| Crystal | Space group | Case | Theory | Remark | Result |
|---|---|---|---|---|---|
| hydroxylated α-quartz SiO2(0001) surface with a geminal silanol density of 9.7 OH/nm² | - | etch step (*O)2SiF(OH) + HF(g) + NH3(g) → (*O)SiF2(OH) + *OH + NH3(g) (HF breaking the Si-O back bond, with NH3 as the proton's relay), periodic surface cell, 1.44 nm² in area | HSE06-D3(BJ)//r²SCAN+rVV10 | not checked against measurements | reaction energy (from the separated reactants to the separated products) -0.22 eV; reaction energy (from the separated reactants to the adsorbed products, before desorption) -0.30 eV; desorption energy of the gaseous product 0.08 eV |
| Al(CH3CH(CH2)CH3)2(Me-amd) adsorbed on Al-terminated NiAl(100) | - | Me-amd: N,N'-dimethylacetamidinate | detailed balance with unit sticking on r²SCAN+rVV10//rev-vdW-DF2 | the same calculation in rev-vdW-DF2 missed its lab check on binding energies; some starts fell apart, so it may be short-lived | log10 of the desorption rate constant in s⁻¹ (200 °C) -13.3; log10 of the desorption rate constant in s⁻¹ (300 °C) -7.1; log10 of the desorption rate constant in s⁻¹ (400 °C) -2.8 |
| monoclinic hafnium oxide | P21/c | Nb_Hf–Zr_Hf complex, defect charge of +1 | r2SCAN | - | Bader charge of O (one atom 1.2 Å from the defect's centre) -1.22 e; Bader charge of O (one atom 1.4 Å from the defect's centre) -1.32 e; Bader charge of O (one atom 2.5 Å from the defect's centre) -1.29 e; Bader charge of O (one atom 2.6 Å from the defect's centre) -1.31 e; Bader charge of O (mean over 2 atoms 2.8 Å from the defect's centre) -1.33 e; Bader charge of O (one atom 3.0 Å from the defect's centre, the lower in value of 2 sorts there) -1.29 e |
| Si(100)-(2×1), with one H on each dimer atom | - | band of the B-H stretch of BH bonded to B and Si (one mode per cell) at the reacting site after the step Si-H* + B2H6 → Si-B2H5* + H2, 1.2 nm² cell | PBEsol | not checked against measurements; the product may have lower forms; rough, from few k-points | infrared intensity (per cell, summed over both in-plane directions) 14 km/mol |
| Ir(acac)3 adsorbed on Ir(111) precovered with 11.2 Al per nm² | - | 1.61 nm² cell, acac: acetylacetonate | rev-vdW-DF2 | the surface itself rearranges; the layer rearranges into a higher form than its reference, and a lower one may exist; the search may have missed a lower arrangement of the layer | shortest bond from adsorbate C to surface Al 2.04 Å; shortest bond from adsorbate O to surface Al 1.78 Å; longest C-O bond length within the adsorbate 1.50 Å |
| a-InZnO (In:Zn = 5:1) | - | O atom (bonded to 4 In at 2.13 to 2.40 Å) (the higher in coupling of 2 such), quenched structure 5, no defects | HSE06 on r²SCAN geometries | such values missed their lab check; a learned potential made the glass | quadrupole coupling C_Q of ¹⁷O 3.87 MHz |
| reaction ZrCp2* → Zr(Cp)* + (Cp)* on Al-terminated D023-ZrAl3(110) | - | - | RPBE//rev-vdW-DF2 | this method puts whole depositions too far uphill | reaction energy (each species adsorbed separately) -0.78 eV |
| adsorbed NbBr5 on the silicon-terminated (10-12) surface of NbSi2 already bearing 3.3 N(CH3)2 per square nanometer | - | slab area 1.53 × 10⁻¹⁴ cm² per cell | rev-vdW-DF2 | this method missed its lab check on clean surfaces; the layer rearranges into a higher form than its reference, and a lower one may exist; it may split as it lands; an adsorbed state may be short-lived; the search may have missed a lower arrangement of the layer | change in adsorption energy from the clean surface (positive if weaker) 1.39 eV |